Calculated properties

InGaSSe [R3m] by SevenNet-0+D3(BJ) (machine-learned potential) => shear modulus (Hill average) 15.20 GPa, Young's modulus (Hill average) 39.34 GPa, elastic constant C11 79.57 GPa, elastic constant C12 29.23 GPa, elastic constant C13 10.33 GPa, elastic constant C33 45.58 GPa